Simulation summary

Formula  System  Functional  Remark  Barrier height ΔE‡ relative to the infinitely separated molecule and glass [eV]
amorphous SrTiO3  reaction Ti-O + H2 → Ti-H + H-O of one molecule with one Ti-O bond, at one 1.74 Å bond picked as typical, with the attacked Ti bonded to 5 O, and the leaving O to 1 Ti and 3 Sr at angles of 111°, 127° and 142° to the bond  r2SCAN+rVV10  barely checked against measurements; a learned potential made the glass; other bonds change too; probably about 0.2 eV too low, to judge by coupled cluster on molecules; the search is unsure in glasses with a metal; reducing the cations instead may be far more favourable; the attacked bond doesn't fully break  1.60